Simulation summary

| Compound | Symmetry | System | Functional | Remark | Result |
|---|---|---|---|---|---|
| Br⁻ + SnOBr⁺ (rearranged) ion-pair channel of gas-phase SnOBr2 under electron impact | - | - | ωB97M-V//ωB97X-D3(BJ) | not checked against measurements | thermodynamic threshold energy at 0 K 7.21 eV |
| chd adsorbed on Ir(111) | - | chd: 1,3-cyclohexadiene | RPBE//rev-vdW-DF2 | the same calculation in rev-vdW-DF2 missed its lab check | Ead (negative = bound) -0.81 eV; reaction energy of formation from gaseous CH4 and gaseous H2 6.45 eV |
| gas-phase dissociative ionization e⁻ + SiHMe → SiH⁺ + CH3 + 2 e⁻ | - | - | B2GP-PLYP-D3(BJ)//ωB97X-D3(BJ) | not checked against measurements | thermodynamic threshold energy at 0 K 10.90 eV |
| zinc-blende GeSi | - | B_{Ge}-Va_{Si} associate, an ordered alloy, charge 0, spin 1/2, about Cs symmetry, nucleus: Si with 4 Ge at 2.40 to 2.41 Å, 6.06 Å from the atom with the most spin | HSE06 hybrid DFT | the isotropic part lacks core polarization | isotropic part of the ²⁹Si hyperfine tensor -12.4 MHz; axial spin-dipolar term b of the ²⁹Si A-tensor (A∥ = a_iso + 2b) -1.82 MHz |
| CaCu2Si2 | I4/mmm | DFT-r2SCAN optimised crystal structure | r2SCAN + Boltzmann transport with a constant relaxation time | this method missed its lab check on Hall coefficients for a constant mean free path | ordinary Hall effect (OHE) coefficient in a weak a-axis magnetic field at 295 K (negative for electrons) 0.262 ×10⁻¹⁰ m³/C; ordinary weak-field Hall coefficient at 295 K with the field along the c axis (negative for electron-like carriers) -0.606 ×10⁻¹⁰ m³/C; ordinary Hall effect (OHE) coefficient averaged over orientations at 295 K (weak field, negative for electrons) -0.027 ×10⁻¹⁰ m³/C |
| α-quartz O2Si | P3221 | point defect Ir_{Si}, spin-polarized, total moment 2 μB at charge state -3 and 1 μB at charge state -4 | HISS | the spin is unsure; an unsure charge correction | mass-weighted atomic displacement between the relaxed -3 and -4 charge states 2.51 amu^½ Å; ΔR_max between charge states -3 and -4 0.19 Å |
| zinc-blende SZn | - | Va_{S}-Va_{S} associate, minimum-energy configuration at every charge state | HSE06 hybrid DFT | not checked against measurements | defect relaxation volume in charge state -2 at EF = E_VBM -39.5 Å³; relaxation volume ΔV_rel of the -2 charge state, Fermi energy at the conduction band edge -59.8 Å³; min. slope of formation energy vs. (001) biaxial tensile strain across orientational variants of the defect, q = -2, EF = VBM 112 meV/%; largest (most positive) strain derivative of the formation energy among defect orientations, (001) biaxial tension, charge state -2, Fermi level at the valence band maximum 214 meV/%; strain derivative of the defect formation energy for uniaxial stress along [110] (tensile strain positive), charge state -2, EF at the VBM, minimum over defect orientations 25 meV/%; upper limit over orientations of the formation energy vs. tensile strain slope, uniaxial stress along [110], charge -2, Fermi energy at the valence band edge 119 meV/% |
| 6-atom Pt cluster on the bare MgO(100) surface | - | no reaction with the surface | HSE06+D3(BJ)//r2SCAN+rVV10 | the same calculation in r2SCAN+rVV10 missed its lab check; the flat form isn't level | energy of the heaped or upright form less the flat-lying form -1.80 eV |
| bare Mo(110) | - | reaction Hf(NMe2)4 → Hf(NMe2)3* + NMe2* (Hf(NMe2)4 = tetrakis(dimethylamido)hafnium) at a full inhibitor layer of 3-hexyne (bound by hexyne → C6H9* + ½ H2; 3.3 per nm²), 1.54 nm² cell | rev-vdW-DF2//r2SCAN+rVV10 | not checked against measurements; a structure isn't fully relaxed; from a constrained structure, not a true saddle | ETS relative to the separated reactants 2.92 eV; activation barrier from the adsorbed state 3.54 eV; ΔETS, inhibited minus uninhibited surface, each at its best site 5.66 eV |
| the aqueous equilibrium [Pt(H2O)4]²⁺ + C3H3N2⁻ ⇌ [Pt(C3H4N2)(OH)(H2O)2]⁺ + H2O | - | ligand, in any protonation state: imidazole | ωB97M-V/SMD//B3LYP-D4 with 12 explicit outer waters plus a DLPNO-CCSD(T) correction found without them | the same calculation in ωB97M-V/SMD missed its lab check; the method's mean absolute error on like measurements is 2.3 log units | log10 of the stability constant at 25 °C 27.9 |
| MIM structure with a monoclinic HfO2(010) dielectric and TiN(001) electrodes | - | Hf atom (bonded to 5 O at 1.95 to 2.41 Å and 1 N at 2.19 Å; 3.2 Å from the defect's centre; 2.3 Å into the monoclinic HfO2(010) from the electrode's outer plane) at an O vacancy (4.2 Å into the monoclinic HfO2(010) from the electrode's outer plane) in a stack | r2SCAN ΔSCF | atoms' shifts narrowly missed their lab check; one small model of the interface; the stack has a lower, rebuilt form; atoms move off their sites; a final state screened by an electron from the metal, up to 1 eV under the poorly screened one; the oxide's binding energies are probably too high | Hf 4f BE shift vs. HfF4(g) (solid from EF, gas from E_vac) -8.73 eV |
| HfF4 (100) surface | - | reaction Hf* + 4 F* + 3 Hhfac(g) → Hf vacancy + HfF(hfac)3(g) + 3 HF(g) at a top Hf atom (originally bonded to 6 F), 1.52 nm² surface cell | rev-vdW-DF2//r2SCAN+rVV10 | r2SCAN+rVV10 missed its lab check on which materials etch | energy of the overall reaction per atom removed 2.44 eV |
| amorphous Ga-Zn mixed oxide with a molar Ga-to-Zn ratio of 1:5 | - | O atom (bonded to 1 Ga and 2 Zn; 3.71 Å from the defect) at an O vacancy (charge 0; the missing O was bonded to 4 Zn; nearest metals Zn at 1.5 Å, Zn at 1.6 Å, Zn at 2.3 Å, Zn at 2.4 Å and Zn at 3.6 Å) | r2SCAN meta-GGA | such values missed their lab check; a learned potential made the glass | ¹⁷O quadrupole coupling C_Q (eQV_zz/h) 4.64 MHz; quadrupolar asymmetry parameter ηQ 0.68 |
| clean (100) surface of TiN | - | reaction [C5H7O2]* + HfCl4 → Cl* + [C5H7O2]HfCl3* at a full inhibitor layer of acetylacetone (enol) (bound by Hacac → C5H7O2* + ½ H2; 3.4 per nm²), less one molecule per cell,, 1.78 nm² supercell | rev-vdW-DF2//r2SCAN+rVV10 | not checked against measurements; from a constrained structure, not a true saddle; the top may be a constrained point on the way into the layer | ETS relative to the separated reactants -0.38 eV |
| zinc-blende AsGa | F-43m | point defect P_{Ga}, charge 0, atom: As with 1 P at 2.35 Å and 3 Ga at 2.48 to 2.50 Å, 2.4 Å from the defect | r2SCAN ΔSCF | such values missed their lab check; metastable, as the same atoms form a lower defect; one k-point can split like atoms by about 0.3 eV | change in arsenic 3d binding energy from its perfect-crystal value 0.37 eV; initial-state As 3d binding-energy shift with respect to the pristine crystal 0.48 eV; ΔEB(As 3d) due to final-state effects (vs. the pristine host) -0.11 eV |
| polar orthorhombic (Pca21) ZrO2 with Pb on 3.12% of the cation sites and compensating vacancies on 1.56% of the O sites | - | stress-free, one quasi-random Zr31PbO63 cell | r2SCAN+rVV10 | not checked against measurements | unit-cell edge length a 5.286 Å; b-axis lattice constant 5.056 Å; c-axis lattice constant 5.100 Å |
| bare TiO2 anatase (101) | - | etch step *TiF2 + HF(g) → *TiF2-F + H (on 1 O) (HF splitting its H-F bond; once the site has reacted with 2 HF), 1.16 nm² surface cell | RPBE//r2SCAN+rVV10 | not checked against measurements; a lower path may exist | activation energy from the adsorbed state 0.45 eV; transition state energy with respect to the separated reactants 0.24 eV; reverse reaction barrier 0.33 eV |
| clean (111) surface of copper | - | RuO4 adsorbed on a full inhibitor layer of 3-hexyne (bound by hexyne → C6H9* + ½ H2; 2.7 per nm²), less one molecule per cell,, 1.48 nm² supercell | transition-state theory on rev-vdW-DF2//r2SCAN+rVV10 | not checked against measurements; with estimated vibrations | Arrhenius activation energy for molecular desorption (250 °C) 2.43 eV; log10(k_des/s⁻¹) for molecular desorption at 150 °C -11.9; log10(k_des/s⁻¹) for molecular desorption at 250 °C -6.4; log10(k_des/s⁻¹) for molecular desorption at 350 °C -2.6 |
| amorphous In-Ga-Zn oxide (In:Ga:Zn = 10:1:1) | - | O atom (bonded to 4 In; 3.11 Å from the defect) at an O vacancy holding one H (charge +1; as H on metal; the missing O was bonded to 3 In; nearest metals In at 2.1 Å, In at 2.2 Å, In at 2.3 Å, In at 3.5 Å and In at 3.8 Å) | r2SCAN meta-GGA | not checked against measurements; a learned potential made the glass; without the cell's charged background, about 0.2 eV higher per unit of positive charge; with the core hole its sign may differ | initial-state O 1s core-level binding energy shift relative to the O average in the defect-free film 0.32 eV; initial-state O 1s core-level shift (CLS) from the same atom's binding energy in the pristine structure 0.18 eV |
| gaseous SbOCl | - | name: chlorooxoantimony | B2GP-PLYP-D3(BJ)//ωB97X-D3(BJ) | not checked against measurements | VIE 10.53 eV; adiabatic ionization energy 10.13 eV; electron affinity at the fixed neutral geometry 1.57 eV; adiabatic EA 1.86 eV; vertical detachment energy of the anion 1.92 eV |
| gas-phase reaction MnCl3 → MnCl2 + Cl | - | - | a collision-limit estimate on PBE0-D3(BJ) | not checked against measurements | log₁₀ of the upper-bound high-pressure-limit rate coefficient in s⁻¹ at 200 °C -3.6; log₁₀ of the upper-bound high-pressure-limit rate coefficient in s⁻¹ at 300 °C -0.3; log₁₀ of the upper-bound high-pressure-limit rate coefficient in s⁻¹ at 400 °C 2.1 |
| gaseous GaCl(NMe3) | - | name: chloro(trimethylamine)gallium | B2GP-PLYP-D3(BJ)//ωB97X-D3(BJ) | not checked against measurements | VIE 8.24 eV; adiabatic ionization energy 7.59 eV |
| zincite (OZn) | - | F_{O}-N_{O} associate, charge 0, atom: Zn with 1 N at 1.88 Å, 2 O at 1.96 Å and 1 F at 2.32 Å, 1.9 Å from the defect | PBEsol ΔSCF on r2SCAN geometries | such values missed their lab check, which had only other elements | change in zinc 2p binding energy from its perfect-crystal value 0.00 eV |
| hydrogenated amorphous silicon, with 10% H (modelled as H12Si108) | - | one H2 molecule, at one cell's bottleneck, in a ring of 7 Si atoms, centred 1.97 Å from the nearest atom of the undisturbed glass, closest contact H to Si 1.94 Å, at the transition state | r2SCAN+rVV10 | a learned potential made the glass; for the intact gas, which may also react with the glass | guest harm. vib. freq. (highest, glass fixed) 3570 cm^-1; ω_harm of the guest (2nd highest mode, fixed host) 980 cm^-1; 3rd highest harmonic eigenfrequency of the guest with the glass immobilised 700 cm^-1; 4th highest harmonic frequency from the guest-only partial Hessian 630 cm^-1; 5th highest harmonic frequency from the guest-only partial Hessian 330 cm^-1 |
| LaNiSb | P63/mmc | DFT-r2SCAN optimised crystal structure | PBEsol + Boltzmann transport with a constant relaxation time | the same calculation in r2SCAN missed its lab check on Hall coefficients for a constant mean free path; the mean Hall coefficient's sign depends on the scattering that is assumed; so anisotropic that a polycrystal's value can lie far from the mean | ordinary Hall effect (OHE) coefficient in a weak a-axis magnetic field at 295 K (negative for electrons) 11.4 ×10⁻¹⁰ m³/C; ordinary weak-field Hall coefficient at 295 K with the field along the c axis (negative for electron-like carriers) 17.6 ×10⁻¹⁰ m³/C; ordinary Hall effect (OHE) coefficient averaged over orientations at 295 K (weak field, negative for electrons) 13.5 ×10⁻¹⁰ m³/C |
| NH3* + Br* → NH2* + HBr* on the Si-terminated (10-11) surface of hexagonal MoSi2 | - | - | harmonic transition-state theory on RPBE//rev-vdW-DF2 | the surface itself rearranges | log10 of the forward rate constant in s⁻¹ at 200 °C, per site at unit coverages 0.2; log10 of the forward rate constant in s⁻¹ at 300 °C, per site at unit coverages 2.4; log10 of the forward rate constant in s⁻¹ at 400 °C, per site at unit coverages 4.0 |
| a 4-atom Au cluster on bare Ge(100), with buckled dimers (p(2×2)) | - | unreacted with the surface | rev-vdW-DF2 | the same calculation in r2SCAN+rVV10 missed its lab check; rests on an intact structure that is metastable against reacting with the surface; the flat form isn't level | energy of the heaped or upright form less the flat-lying form 0.40 eV |
| a-HfO2 slab with 6.7 surface OH per nm² | - | reaction Hf(MeCp)2Me(OMe) → Hf(MeCp)2(OMe)* + Me* (Hf(MeCp)2Me(OMe) = methoxo(methyl)bis(methylcyclopentadienyl)hafnium), 1.19 nm² supercell | rev-vdW-DF2//r2SCAN+rVV10 | r2SCAN+rVV10 missed its lab check on barriers; a lower path may exist; one patch of a glass that a learned potential made; other bonds change too | activation barrier from the adsorbed state 1.70 eV; ETS relative to the separated reactants 0.39 eV |
| amorphous InGaZnO4 quenched at 3 K/ps | - | In atom (bonded to 5 O and 1 H; to 5 O without the defect; 2.04 Å from the defect) at interstitial H (charge -1; as H on metal; nearest metals In at 1.9 Å, In at 2.0 Å, Ga at 2.7 Å, Ga at 2.8 Å and Zn at 3.0 Å) | LAK on r2SCAN geometries | such values missed their lab check, which had only other elements; a learned potential made the glass; usually not the lowest form at this charge | QCC C_Q for In-115 86 MHz |
| Si_Ni substitutional defect at the (110) twin boundary in MnP-type NiSi | - | on an Ni site 2.7 Å from the boundary plane, one antisite atom per 0.68 nm² | r2SCAN meta-GGA | not checked against measurements | solute segregation energy, referenced to a substitutional site in bulk NiSi (negative values favour segregation) -0.20 eV |
| the aqueous cleavage of the B-O bond of B(OH)2-OB(OH)2 (a cluster model of B2O3) by F⁻ | - | 3 further explicit waters, etchant at 1 mol/L, associative path | PBE0-D3(BJ)/SMD//B3LYP-D4 | this method missed its lab check; the change with temperature is unreliable | log₁₀(k_TST/s⁻¹) per bond (80 °C, [etchant] = 1 M) 1.0 |
| GaCl3 adsorbed on Si(100)-(2×1), with one OH and one H on each dimer, and every OH on the same side of the row | - | coverage 0.85 per nm², intact | ωB97M-V//r2SCAN+rVV10 | not checked against measurements; counts from the monomer, though the vapour can be largely dimers | energy of adsorption, negative when adsorption is favorable -1.59 eV |